Calculated properties

HSE06+D3 gives Li2H6SO3 (#38) (remark: doubtful: the cell and its end members may not have kept one structure) a ΔE_mix vs. C2/m LiH3O2 and C2/m LiH3S2 of 17.02 meV atom⁻¹.